[r²SCAN+rVV10] bare Ge(001)-2×1 surface, reaction Si2H6(g) → Si2H5* + H* (dissociative adsorption; Si2H5 goes to the Sn atom and H to the Ge atom) at neighbouring atoms of two dimers in one row (bare Ge and bare Sn), in-plane supercell area 2.56 nm²: Si–Sn distance for the bond formed in the reaction, in the product = 2.58 Å, H–Ge distance for the bond formed in the reaction, in the product = 1.55 Å